tetragonal Cd-Pb-Bi compound CdPbBi2 (space group P-4m2) by DFT-PBEsol -> E_f 0.06 eV atom⁻¹
rhombohedral Hg5 S3 Se2 (space group R3m) by PET-MAD-S 1.6 (machine-learned potential) -> bulk elastic modulus 50 GPa
Bi1 Sb3 Te6, 2D sheet, +1% in-plane biaxial strain by hybrid DFT (HSE06) -> E_vac − E_CBM 4.32 eV
monoclinic As1 Nb3 P2 (space group Cm) by PET-MAD-S 1.6 (machine-learned potential) -> volume per atom 16.5 A^3/atom
Hf3SiSe8 (space group C2/m) by DFT (LDA) -> electronic DOS in a window of about ±0.4 eV centered on the Fermi energy 0.257 states/eV per atom
trigonal Sn3Si5 (tin silicide) (space group P3m1), lattice parameters set to Ge3Si5 values by LAK -> electronic DOS in a window of about ±0.2 eV centered on the Fermi energy 0.200 states/eV per atom
orthorhombic DyNi2Ge (dysprosium nickel germanide) (space group Pnma) by DFT-PBE -> E_f -0.63 eV atom⁻¹
hexagonal CdZn2S3 (cadmium zinc sulfide) (space group P6_3mc) by DFT-PBEsol -> bulk elastic modulus 70 GPa